Calculated properties

[RPBE] MnP-type PdGe: density of states within about 0.4 eV of the Fermi level = 0.319 states/eV per atom